gaseous Ba(C5Me5)2(thf)2 (from the crystal with space group C2/c, 4 formula units per primitive cell) was studied in rev-vdW-DF2, where its harmonic frequency of the softest vibrational mode equals 15 cm-1.
Sulfur in an interstitial position in Al2Au (Fm-3m, no. 225) (most stable site, S takes a site of Au and pushes that atom out, S next to 4 Al, host Au displaced off the lattice sites) was studied in r²SCAN, where its closest S-Al contact equals 2.43 Å and its distance from S to the nearest ideal Au lattice site (vacant) equals 0.66 Å.
the gas-phase dissociative electron attachment e⁻ + Ti(NMe2)3(O2CH) → Ti(NMe2)2(O2CH)⁻ + NMe2 was studied in PBE0-D3(BJ)//ωB97X-D3(BJ) (remark: not checked against measurements; a ground state's spin is unsure), where its minimum energy thermochemically required for the reaction at 0 K equals 2.65 eV.
Within HSE06, the chlorine-phosphorus pair (Cl_{C}–P_{Si}) in 4H-CSi (4H polytype, charge -1, spin 1/2, on the hexagonal site of C and the quasi-cubic site of Si, about C1 symmetry, nucleus: Cl with 2 Si at 2.11 to 2.41 Å, part of the defect, 2.41 Å from the atom with the most spin) is found to have a ³⁵Cl quadrupole coupling constant of -24.5 MHz, a quadrupolar asymmetry parameter ηQ of 0.62, a Voronoi atomic spin population ρ of 0.021 electrons, a s-orbital spin population in the atom's PAW sphere of 0.003 electrons, a site-projected net spin of p character (PAW sphere) of 0.011 electrons and an integrated d spin density inside the atomic PAW sphere of 0.002 electrons.